## bulk CuCl2 (C2/m), etch reaction CuCl2(s) + Hhfac(g) → CuCl(hfac)(g) + HCl(g)
r2SCAN+rVV10 results
overall reaction energy per atom removed: 1.62 eV

## the reaction HCO* → CO* + H* on W(110)
rev-vdW-DF2 results
transition-state C–H bond length for the bond being broken: 1.45 Å
transition-state imaginary-mode wavenumber with immobile slab atoms, sign dropped: 677 cm^-1
q_Bader(ads) at the TS: -1.07 e
ZPE correction to the forward barrier: -0.14 eV

## GaN(10-10) clean surface, reaction NH3(g) → NH2* + H* (dissociative adsorption; NH2 goes to the Ga atom and H to the N atom) at two bonded surface atoms (bare Ga and bare N), lateral cell area of 1.32 nm²
ωB97M-V//r2SCAN+rVV10 results
remark: r2SCAN+rVV10 missed its lab check on barriers; a state may be no true minimum
ΔE‡_rev: 1.33 eV

## monoclinic ZrO₂, point defect Si(Zr), spin-polarized, total moment 1 μB at charge state +1 and 0 μB at charge state 0, not the lowest-energy structure but a metastable one at charge state +1
HSE06 results
remark: such values missed their lab check
effective vibrational quantum ħΩ at charge +1 along the generalized coordinate Q between charge states +1 and 0: 36 meV
ΔE_rel at q = 0, initial geometry q = +1: 1.56 eV
Huang–Rhys factor for lattice relaxation after the charge-state change +1 → 0, evaluated in charge state 0: 35
effective vibrational quantum ħΩ at charge 0 along the generalized coordinate Q between charge states +1 and 0: 41 meV
PL band width W(0 K) for electron capture by the +1 state: 0.67 eV